DFT results

reaction Al(N(CH3)2)2I* → Al(N(CH3)2)I* + N(CH3)2* on Al/Cu-terminated θ-CuAl2(101) by optB88-vdW//rev-vdW-DF2 (remark: this method puts whole depositions too far uphill) → reaction energy (each species adsorbed separately) 0.18 eV
H-terminated diamond(111) with one H per top C atom, etch step (*C)3CH + OH(g) → (*C)3C• + H2O(g) (OH• taking H), simulation cell with a 0.88 nm² cross-section parallel to the surface by ωB97M-V//r2SCAN+rVV10 (remark: not checked against measurements) → reaction energy (from the separated reactants to the separated products) -0.71 eV, reaction energy (from the separated reactants to the adsorbed products, before desorption) -1.02 eV, desorption energy of the gaseous product 0.30 eV
(2×1) Ge(100) with one hydrogen atom chemisorbed on each atom of the surface dimers, etch step (*Ge)2GeBr2 → the surface without it + GeBr2(g) (GeBr2 leaving; once the site has reacted with 1 HBr), computational cell spanning 1.28 nm² in the surface plane by rev-vdW-DF2//r2SCAN+rVV10 (remark: r2SCAN+rVV10 missed its lab check on desorption) → reaction energy (to the separated products) 1.91 eV
Al(CH2CHCH2)Cl2* → AlCl2* + CH2CHCH2* on Al-terminated NiAl(100) by rev-vdW-DF2 (remark: this method puts whole depositions too far uphill) → reaction energy (each species adsorbed separately) -0.35 eV